Calculated properties

compound	space group	case	functional	remark	substitution energy [eV]
Y2CI2	-	Sc substituting for Y in a sheet, 1 in 14	r2SCAN+D3(BJ)	-	0.42
Ga7P3As4	R3	Cd substituting for Ga (site 3 of 3), 1 in 14	r2SCAN+rVV10	doubtful: it includes the strain energy of another functional's geometry	1.58
Ti3FeAl3Si2	P31m	Ga substituting for Si, 1 in 6	PBEsol	-	0.32
In4P2AsSb	I-4	C substituting for As, 1 in 5	PBEsol	-	3.22
NbVCo2Ge2	Pm	Ir substitutional on Co (site 1 of 8), 1 out of 16	MACE-MPA-0+D3(BJ) (machine-learned potential)	-	0.36
Pt3Al	P4/mbm	Bi substituting for Al, 1 in 8	rev-vdW-DF2	doubtful: it includes the strain energy of another functional's geometry	2.98
stannite-type Cu2ZnSiTe4	-	Ge substitutional on Zn, 1 out of 4	PBEsol	-	1.47
LaCu2SnSb	Cmme	Zn substituting for Cu (5-fold site), 1 in 12	MACE-MPA-0 (machine-learned potential)	-	0.29